Computed values

formula	system	functional	result
Si(110):H	reaction Si(SiH3)4(g) + H* → Si(SiH3)3* + SiH4(g) (exchange with a surface group; the two bonds swap partners) at a surface Si atom, cell area 1.25 nm²	r²SCAN+rVV10	change in the cell's outward dipole (after the step, with any gaseous product gone, from the surface before the step) -0.11 e Å
Ge(110), with one H on each top Ge atom	etch step (*Ge)(*GeH)GeF2 + H2O(g) → (*GeH)GeF2(OH) + *GeH (H2O breaking the Ge-Ge back bond; once the site has reacted with 1 HF), 1.36 nm² cell	r²SCAN+rVV10	change in the cell's outward dipole (with the products adsorbed, from the surface before the step) -0.22 e Å